DFT results

Calculations on Ru2Al3Ga (space group C2) with PBEsol yield a V/N of 13.8 Å³/atom.